First-principles data

| Compound | Symmetry | System | Theory | Remark | Result | observed |
|---|---|---|---|---|---|---|
| PbAs2O6 | P-31m, no. 162 | - | SevenNet-0 (machine-learned potential) | - | bulk modulus 104 GPa | - |
| TiNiSi2 | Pmn2_1, no. 31 | - | DFT-PBE | - | lattice constant a 3.807 Å; lattice constant b 5.523 Å; lattice constant c 4.986 Å; density 5.154 g/cm³; mean distance to the nearest neighbour 2.423 Å; shortest distance between two atoms 2.368 Å | - |
| HfPt3S3Se5 | Pm | sheet, 1 layer | PBE+D3(BJ) | doubtful | electron affinity 4.75 eV | - |
| TiMoCu2 | Pmn2_1, no. 31 | - | MACE-MPA-0 (machine-learned potential) | - | volume 14.1 Å³/atom | - |
| HfZrS2Se2 | Cm | sheet, 2 layers | r2SCAN+D3(BJ) | - | calculated band gap 0.98 eV | - |
| Cd2ZrTiO6 | R3, no. 146 | - | DFT-PBEsol | - | mean electron effective mass 0.46 m_e | - |
| Ga3AlAs4 | P-4m2 | neutral Ga vacancy (site 1 of 2), under +1% of biaxial strain in the (001) plane, 32-atom cell, from the pure elements | DFT (LDA) | doubtful: it includes the strain energy of another functional's geometry | formation energy 3.45 eV | - |
| Cu7Ni5Al4 | P-43m, no. 215 | - | DFT-r2SCAN | - | density of states within about 0.4 eV of the Fermi level 0.412 states/eV per atom; energy of mixing from Cu3Al and Ni3Al in the Fm-3m structure -40.53 meV/atom | - |
| α-quartz GeO2 | - | - | PBEsol0 | - | calculated band gap 6.00 eV | band gap 6.6 eV (hexagonal, quartz type) |
| 3R-WS2 | R3m | sheet, 4 layers | PBE+D3(BJ) | doubtful | electron affinity 3.90 eV | - |
| Pt | Fm-3m | neutral Pt vacancy, 27-atom cell, from the pure elements | GFN1-xTB (tight binding) | - | formation energy -0.33 eV | Pt (fcc, Fm-3m): vacancy formation energy 1.32 eV |
| VW3 | Fm-3m | - | DFT-PBEsol | - | calculated band gap 0.00 eV | - |
| Li2CaSiO4(100) slab | I-42m, no. 121 | film thickness 5.0 Å | DFT-r2SCAN | - | mean distance to the nearest neighbour 1.772 Å; distance between the film's outermost nuclei 4.299 Å; shortest distance between two atoms 1.615 Å | - |
| calcite-type NiCO3 | - | Cr_Ni center, substituted fraction x = 1/8 | DFT-PBE | doubtful: the moment doesn't fit the electron count, so bands are partly filled on this k-mesh | net spin moment of the cell 1.694 μB; largest spin moment on one atom 2.949 μB | - |
| CdHgSSe | R3m, no. 160 | - | PET-OMat-S+D3(BJ) (machine-learned potential) | - | volume 27.3 Å³/atom | - |
| ordered Si0.875Ge0.125 | P-43m, no. 215 | - | PET-OMat-S (machine-learned potential) | - | shear modulus (Hill average) 58.85 GPa; Young's modulus (Hill average) 143.1 GPa; energy of mixing from Ge and Si in the Fd-3m structure 7.974 meV/atom; Poisson's ratio (Hill average) 0.215; Vickers hardness (empirical estimate) 8.886 GPa; longitudinal speed of sound in a polycrystal 7.765 km/s | - |
| ordered Sn0.25Ge0.125Si0.625 | P-42m, no. 111 | neutral Sn_Ge center, 32-atom supercell, referenced to the pure elements | DFT-PBEsol | - | formation energy 0.16 eV | - |
| ordered Cd0.5Hg0.5Te | P3m1, no. 156 | neutral Cd_Te center (next to 1 Cd and 3 Hg), supercell of 36 atoms | PBE0 | - | largest spin moment on one atom 0.000 μB | - |
| ordered Sn0.5Si0.5O2 | P-42_1m, no. 113 | - | DFT-PBEsol | - | volume 9.9 Å³/atom | - |
| Cu2HgBr4 | I-42m | Bi substituting for Hg, 1 in 5 | DFT-PBEsol | - | calculated widest gap near the Fermi level 0.298 eV; calculated gap between filled and empty levels 0.000 eV | - |
| KCrS2 | R-3m, no. 166 | - | DFT-PBEsol | - | largest spin moment on one atom 2.742 μB | ordered moment 3.04 μB (for Cr, powder neutron diffraction) |
| K2TaNbO6 | Fm-3m | - | DFT-PBEsol | - | density 5.864 g/cm³; mean distance to the nearest neighbour 2.158 Å; lattice constant a 7.976 Å; mean distance from Nb to its 6 nearest neighbours 1.993 Å; mean distance from Ta to its 6 nearest neighbours 1.996 Å | - |
| LiAgCl2 | R3m | - | vdW-DF-cx | - | calculated smallest direct gap 2.543 eV | - |
| zinc-blende HgSe(110) slab | - | film thickness 17.4 Å | DFT (LDA) | - | ionization energy 5.48 eV | HgSe (F-43m): ionisation energy 5.8 eV (photoelectric threshold) |
| Y2Al3As2 | C2/m, no. 12 | - | PET-MAD-S 1.6 (machine-learned potential) | - | lowest optical phonon at the zone centre (negative if imaginary) 85.65 cm⁻¹ | - |
| GaBN2 | P3m1 | (11-20) surface, 8.6 Å film | DFT (LDA) | doubtful: it includes the strain energy of another functional's geometry | surface energy 0.65 J/m2 | - |
| AuCu(11-20) slab | P-6m2, no. 187 | film thickness 7.1 Å | PBEsol+D3(BJ) | - | work function 4.53 eV | - |
| wurtzite CdSe | - | neutral V_Se center, supercell of 36 atoms | DFT-PBEsol | - | mean outward shift of the defect site's first shell of neighbours -0.310 Å; largest shift of a host atom 0.749 Å | - |
| CuI | P3m1, no. 156 | two-dimensional (2D) nanosheet, 1 monolayer | PBEsol+D3(BJ) | - | ionization energy 4.75 eV | CuI (F-43m): ionisation energy 6 eV (photoemission threshold) |
| GaSb(100) slab | I-4m2, no. 119 | film thickness 16.6 Å | DFT-PBE | - | density of states within about 0.2 eV of the Fermi level 0.437 states/eV per atom | - |
| CoCuSn2 | P-3m1 | (10-10) surface, 10.3 Å film | DFT-PBEsol | - | work function 4.32 eV | - |
| ZnWO4 | F-43m, no. 216 | vanadium incorporated on the W sublattice, 25% V-doped | DFT-r2SCAN | - | net spin moment of the cell 1 μB; largest spin moment on one atom 0.227 μB | - |